First-principles data

compound  symmetry  functional  strongest infrared line [cm-1]  strongest infrared line's intensity [km/mol]  total infrared intensity [km/mol]  highest polar longitudinal frequency [cm-1]
Ba$_4$Bi$_2$O$_9$  #2  DFT-r2SCAN  238  1016  10638  642
CrVO4-type VPO4  Cmcm  PBEsol+U  893  1468  6182  1143
Ba$_4$AgCuO$_6$  #63  DFT-r2SCAN  469  1488  6234  610
beta-MgCl2  P-3m1  r2SCAN+rVV10 and r2SCAN  254  550  680  401
ThP2S6  P42/m  r2SCAN+rVV10 and r2SCAN  603  917  2822  633
Fe$_5$O$_7$  #8  PBEsol+U  265  2686  13223  654
CaLa2VO6  P21/c  r2SCAN+U and HSE06  362  1075  11297  691
SrGe(PO4)2  C2/m  DFT-r2SCAN  959  2221  8760  1228